A neutral platinum vacancy (VPt) in NbPtPd4 in Cmmm (36-atom cell, from the pure elements) was studied in PET-MAD-S 1.6 (machine-learned potential), where its defect formation energy equals 2.1 eV.
Within WC, MgFe2 in P6_3/mmc is found to have a net moment of 1.5 μB/atom.
Within r²SCAN+rVV10, gold substituting for cobalt (AuCo) in Co2CuSi2 in P4/mbm (1 in 12) is found to have a density of states within about 0.4 eV of the Fermi level of 0.315 states/eV per atom.
MnCo4Al5 in P4/mmm was studied in DFT-HSE06, where its density of states within about 0.2 eV of the Fermi level equals 0.341 states/eV per atom, its spin polarisation near the Fermi level equals -3.94 % and its largest spin moment on one atom equals 3.501 μB.
Within DFT-HSE06, a Ba2GeNAs(010) slab in P2_1/m (8.4 Å film) is found to have a mean distance to the nearest neighbour of 2.320 Å, a distance between the film's outermost nuclei of 6.976 Å and a shortest distance between two atoms of 1.755 Å.
Molybdenum substituting for niobium (MoNb) in A15 Nb3Rh (1 in 24) was studied in r²SCAN+SOC (remark: doubtful: it includes the strain energy of another functional's geometry), where its substitution energy equals 0.4 eV.
Within DFT-PBEsol, BaCaGa in P4/nmm (remark: without LO-TO splitting) is found to have a top optical phonon of 196 cm-1.
Within BEEF-vdW, neutral antisite tin on the yttrium sublattice (SnY) in Mg2YSnN in P4/mmm (30-atom cell, from the pure elements) (remark: doubtful: it includes the strain energy of another functional's geometry) is found to have a defect formation energy of 4.0 eV.
Ca3Bi3As2PSeS2 in P1 was studied in DFT-HSE06, where its energy of formation equals -1.0 eV/atom.
Within vdW-DF2, antimony substituting for selenium (SbSe) (next to 3 Cu and 1 Ge) in orthorhombic copper germanium selenide (1 in 15) is found to have a density of states within about 0.4 eV of the Fermi level of 0.264 states/eV per atom.
U2Co2In in P4/mbm was studied in DFT-PBEsol, where its density of states within about 0.4 eV of the Fermi level equals 2.024 states/eV per atom.
Within HSEsol, an Ag4CuAl3(110) slab in P2/m (7.4 Å film) is found to have a work function of 4.6 eV.
Within DFT-r2SCAN, a SiGe(100) slab in Pmma (7.8 Å film, hydrogen-capped) is found to have an electron affinity of 3.3 eV.
Within r²SCAN+D4+SOC, an In5N4P(11-20) slab in R3m (3.6 Å film) is found to have an ionization energy of 5.5 eV.
a MgSc2Co(110) slab in P4/mmm (8.8 Å film) was studied in DFT-PBEsol, where its work function equals 3.6 eV.
A (110)-oriented film of Co2AlSi (about 8 Å thick (on the ordered crystal's own axes), with In for the outermost Al) was studied in DFT-HSE06 (remark: doubtful), where its spin polarisation near the Fermi level equals 25.32 %.
Mg3RhCu2 in P4/mmm was studied in PET-OMAD-S (machine-learned potential), where its volume equals 15 Å³/atom.
Within r²SCAN+SOC, Ir8Cu2Al5Ga in Amm2 is found to have a density of states within about 0.4 eV of the Fermi level of 0.385 states/eV per atom.
TaPd in P4/nmm was studied in HSE12s, where its density of states within about 0.4 eV of the Fermi level equals 0.426 states/eV per atom.
an Ir2Rh(110) slab in I4/mmm (9.5 Å film) was studied in DFT-r2SCAN, where its surface energy equals 3.0 J/m2.
Sn6GaGe8C3 in P1 (middle pair) was studied in DFT-PBEsol (remark: doubtful), where its interaction energy of the pair (negative for attraction) equals -0.007 eV.
Within TM, MnHg15S16 in I-43m is found to have a largest spin moment on one atom of 4.233 μB.
Zn3TeS2 in Cmc21 was studied in DFT-PBEsol, where its mean electron mass equals 0.14 m_e.
MgV4AlC2 in P-6m2 was studied in DFT-PBEsol (remark: without LO-TO splitting), where its top optical phonon equals 724 cm-1.
Within HISS, neutral antisite iron on the silicon sublattice (FeSi) (next to 1 Fe, 6 Mn and 6 Si) in Mn3FeSi4 in R3 (32-atom cell) is found to have a density of states within about 0.4 eV of the Fermi level of 0.284 states/eV per atom, a spin polarisation near the Fermi level of -26.72 %, a net spin moment of the cell of 42.89 μB and a largest spin moment on one atom of 3.228 μB.
Within DFT-HSE06, In substituting for Zn (next to 8 Ca) in Ca6AuZn5 in C2/m (1 in 15) (remark: doubtful: it includes the strain energy of another functional's geometry) is found to have a substitution energy of -0.7 eV.
Within DFT-HSE06, Hf2Ag7Au in Amm2 is found to have a volume of 18 Å³/atom.
A (100) film of BaPdSn3 (about 10 Å thick) was studied in DFT-PBEsol, where its work function equals 3.8 eV.
A neutral Ta vacancy (next to 5 Se and 1 Te) in Ta2Mo2Se5Te3 in P1 (24-atom cell, from the pure elements) was studied in MACE-MPA-0 (machine-learned potential) (remark: doubtful: it includes the strain energy of another functional's geometry), where its defect formation energy equals 3.0 eV.
Cs2CdF4 in I4/mmm was studied in PBE0, where its calculated band gap equals 6.8 eV.
C15 TaV2 in Fd-3m was studied in SCAN, where its density of states within about 0.4 eV of the Fermi level equals 1.295 states/eV per atom.
Platinum substituting for nickel (PtNi) in half-Heusler ZrNiBi (1 in 8) was studied in DFT-HSE06, where its density of states within about 0.4 eV of the Fermi level equals 0.440 states/eV per atom.